Calculated properties

crystal  space group  case  functional  remark  γ_surf [J/m^2]
Ga2AlBAs4  R3m, #160  (11-20) face, thickness t = 5.8 Å  PBEsol  -  0.60
Ni2MnGa  I4/mmm  (100) surface, 3.7 Å film  LDA  doubtful: it includes the strain energy of another functional's geometry  2.28
Ca2Ni  Cmcm, #63  (001) face, thickness t = 6.0 Å  LDA  doubtful: it includes the strain energy of another functional's geometry  0.70
Ag3Al  C2/m  (100) surface, 8.0 Å film  r²SCAN  doubtful: the cells may differ in a second way, such as a distortion that only some of them made, so their differences needn't come from the stated change  1.10
CaRhAsF  P4/nmm, #129  (100) face, thickness t = 10.0 Å  HISS  doubtful: it includes the strain energy of another functional's geometry  0.72
In3Al2P4As  Imm2  (100) surface, 8.1 Å film  AM05  doubtful: it includes the strain energy of another functional's geometry  0.72
Sc6FeSe2  P-62m, #189  (10-10) face, thickness t = 6.3 Å  HISS  doubtful: it includes the strain energy of another functional's geometry  0.57
NiCu3  P4/mmm  (110) surface, 3.5 Å film  r²SCAN+SOC  -  1.91
RbCoBiCl6  P312, #149  (11-20) face, thickness t = 10.0 Å  HISS  doubtful: it includes the strain energy of another functional's geometry  0.15
NiIn6Bi2  P-62m, #189  (10-10) face, thickness t = 20.6 Å  HISS  doubtful: it includes the strain energy of another functional's geometry  0.31
ZrTa2C  Cmmm  (100) surface, 7.2 Å film  HSE06  doubtful: it includes the strain energy of another functional's geometry  2.36
Ni4Al  I4/m, #87  (001) face, thickness t = 5.3 Å  PBEsol  -  2.56